r2SCAN+rVV10 predicts that Cl8PaPbTl2 (Pmmm) has a hole mass (along a) of 16 m_e.
r2SCAN+rVV10 predicts that AmCl18KNb6 (R3) has a calculated band gap with spin-orbit coupling of 0.00 eV.
r2SCAN+rVV10 gives Cl4CsGa (Pnma) a bulk modulus of 13 GPa.
DFT-r2SCAN predicts that HfMoN (P4/nmm) has a bulk modulus of 268 GPa.
DFT-r2SCAN predicts that AlMg (I4_1/a) has a formation energy of 0.02 eV per atom.
DFT-r2SCAN predicts that Ga3Hf3Ni2Rh (P-62m) has a unscreened plasma energy of free electrons of 2.92 eV, a least unscreened plasma energy over polarisations of 1.23 eV, a lowest plasmon of 17.56 eV, a sunlight absorbed by an opaque piece of 49 %, a daylight through a 10 nm film of 18 % and a width of hyperbolic range of 0.23 eV.
r2SCAN+U predicts that AgF6Ni3O2 (P-3m1) has a formation energy of -1.55 eV per atom.
DFT-r2SCAN predicts that CrSiV2 (Ama2) has a calculated band gap of 0.00 eV.
r2SCAN+rVV10 predicts that Ag3Br2Cl2 (P-1) has a colour CIELAB (L*) of 36, a colour CIELAB (a*) of 38, a colour CIELAB (b*) of 5 and a colour CIELAB (C*) of 38.
DFT-r2SCAN gives TiFe2Ni9 (P4/mmm) an electrons per atom (filled shells, Ti 3d) of 3.0, a band centre from the Fermi level (filled shells, Ti 3d) of -2.91 eV, an electrons per atom (filled shells, Fe 3d) of 6.5, a band centre from the Fermi level (filled shells, Fe 3d) of -3.88 eV, an electrons per atom (filled shells, Ni 3d) of 8.8 and a band centre from the Fermi level (filled shells, Ni 3d) of -2.39 eV.
r2SCAN+rVV10 shifted to the HSE06 gap predicts that Cl8CsInZn2 (R-3) has a refractive index at 589 nm (across c) of 1.82 and a refractive index at 589 nm (along c) of 1.83.
r2SCAN+U gives F6LuMn (I4/mmm) a distance to the next valence band of its spin of 1.64 eV.
r2SCAN+rVV10 predicts that Br6Sn2Tl (C2/m) has an absorption of a small sphere in water (400 to 700 nm) of 8.3 μm²/μm³ and an absorption of a small sphere in water (700 to 1350 nm) of 15 μm²/μm³.
DFT-r2SCAN predicts that LaMoO4Br (Pc) has a distance to the next valence band of 0.33 eV.
DFT-r2SCAN gives Pd2PtSn (F-43m) a states at Fermi level with spin-orbit coupling of 0.42 per eV per atom.
DFT-r2SCAN predicts that CaYMgGa (F-43m) has a nearest neighbours (Ca–Ga) of 3.21 Å, a nearest neighbours (Ca–Mg) of 3.21 Å and a nearest neighbours (Y–Mg) of 3.21 Å.